Computed values

α-Al2O3, N in an interstitial position (N_i), charge state +3 by GGA-PBEsol -> on-site force constant of N along the softest direction 24.0 eV/Å², N self-force constant in the principal direction of intermediate stiffness 24.0 eV/Å², on-site force constant of N along the stiffest direction 40.2 eV/Å²